First-principles data

Task: estimate the DFT (PBEsol) result for Ti2Si3C5 (R3m) (+1.2% biaxial strain in the (0001) plane).
Answer: atomic volume 11.5 Å3/atom